Compound; Method; Result
ZnTe (P doping 10^19.87/cm³, S doping 10^19.5/cm³, growth temp. 1000°C, anion share 0.32); our DFT code (r2SCAN); "log10 of the holes per cm³ 19.87; log10 of the compensating charge per cm³ 14.9; log10 of the solubility per cm³ 20.34; supersaturation -0.272 eV"
silicon doped with 10^19.7 gallium atoms/cm³ and 10^19.3 phosphorus atoms/cm³ at a growth temperature of 1200 °C; HSE (25% exact exchange in Si, 33% in Ge) defect energies with mass action; "log10 of the holes per cm³ 19.48; log10 of the solubility per cm³ 20.12; supersaturation -0.235 eV"
ZnSe with a ZnS content of 40%, doped with 10^17.7 Na atoms/cm³ and 10^16 Be atoms/cm³, after growth at 875 °C with anion share 0.9; our DFT code (r2SCAN); "log10 of the holes per cm³ 17.46; acceptor level 0.105 eV; supersaturation -0.241 eV"
GaAs doped to 10^18.82 cm⁻³ with zinc and grown at 700 °C with the anion chemical potential a fraction 0.4 of the way from the anion-poor to the anion-rich limit; VASP (PBEsol with hybrid band edges); "log10 of the holes per cm³ 18.82; log10 of the compensating charge per cm³ 14.49; log10 of the solubility per cm³ 19.54; supersaturation -0.283 eV"
germanium–silicon with 50% silicon content, grown at 900 °C and doped with gallium to 10^19.6 atoms/cm³; HSE (25% exact exchange in Si, 33% in Ge) defect energies with mass action; "log10 of the holes per cm³ 19.60; supersaturation -0.348 eV"
GaSb, doped with 10^20.1 cm⁻³ Be, grown at 700 °C with anion share 0.83; HSE (33% exact exchange) defect energies in mass action; "log10 of the holes per cm³ 20.10; log10 of the solubility per cm³ 20.23; supersaturation -0.0738 eV"
solid solution of 32 mol% MgTe in ZnTe, Li-doped at a level of 10^17.3 cm⁻³, after growth at 600 °C with anion share 1; VASP (PBEsol); "log10 of the holes per cm³ 17.51; supersaturation -0.747 eV"
solid solution of 25 mol% MoS2 in WS2, Ta-doped at a level of 10^19 cm⁻³, after growth at 900 °C with anion share 0.6; VASP (PBEsol with hybrid band edges); "log10 of the holes per cm³ 17.66; log10 of the solubility per cm³ 20.53; supersaturation -0.800 eV"